Simulation summary

Formula	Space group	Functional	Average volume per atom [A^3/atom]
Na5InSe4	P21/m	MACE-MPA-0 (machine-learned potential)	27.1
tetragonal NaLaHf2O6	I-42m	MACE-MPA-0 (machine-learned potential)	13.5
tetragonal MnCoAl2	P4/mmm	PBEsol	11.9
triclinic RbSb2S4	P-1	PBE	29.9